First-principles data

(2×1)-reconstructed bare diamond(100) surface with unbuckled dimers, surface C atom (bonded to 3 C, and to Al of the adsorbate; 0.1 Å above the adsorbate-free surface's top heavy atom) beside reacted AlMe2Cl (split into CH2AlCl (on C), CH3 (on C) and H (on C)), adsorption density 0.99 nm⁻²; r2SCAN on r2SCAN+rVV10 geometries (remark: other products may be lower); C Bader charge (ground state): -0.63 e; Bader charge of C with the core hole (hole charge included): -1.19 e